m-HfO2, vacancy-Ba pair (Va_O–Ba_Hf), charge -3, spin 1/2, on the O site with 3 Hf at a mean 2.08 Å, about C1 symmetry, nucleus: Hf with 7 O at 2.05 to 2.24 Å, 3.49 Å from the atom with the most spin / DFT-HSE06 (remark: hardly checked against measurements for such a metal; the orbital term is left out, and may be large; the isotropic part lacks core polarization) / ¹⁷⁷Hf principal hyperfine coupling constant (smallest in magnitude) 11.4 MHz / hafnium-177 hyperfine interaction tensor eigenvalue with the middle absolute value 12.0 MHz / principal component of A(¹⁷⁷Hf) with the largest absolute value 13.3 MHz
HfZrO4 (#7), vacancy-La pair (Va_O–La_Hf), polar orthorhombic phase, Hf and Zr in alternate (001) planes, charge 0, spin 1/2, on the O site with 2 Hf and 1 Zr at a mean 2.11 Å, about C1 symmetry, nucleus: Hf with 6 O at 2.03 to 2.22 Å, 3.6 Å from the atom with the most spin / DFT-HSE06 (remark: the isotropic part lacks core polarization) / ¹⁷⁷Hf principal hyperfine coupling constant (smallest in magnitude) 44.4 MHz / hafnium-177 hyperfine interaction tensor eigenvalue with the middle absolute value 46.9 MHz / principal component of A(¹⁷⁷Hf) with the largest absolute value 70.2 MHz